According to TASK, an O vacancy with added S near the interface of amorphous SiO2 on amorphous InGaZnO4 (1.3 Å into the amorphous InGaZnO4 from interface 1) (remark: one site in one model; the glass itself may hold the carrier; includes a wider rearrangement of the stack; the same calculation in HSE06 missed its lab check) has an Et − Ev (+4/+2), a-InGaZnO4 of 0.68 eV and an Et − Ev (+2/0), a-InGaZnO4 of 0.80 eV.
According to hybrid DFT (HSE06), V_O–N complex near the a-Al2O3/a-InGaZnO4 interface (1.6 Å deep in a-InGaZnO4, measured from interface 2) (remark: one site in one model; includes a wider rearrangement of the stack; an unsure charge correction; this method missed its lab check) has an Et − Ev (+4/+3), a-InGaZnO4 of 1.09 eV.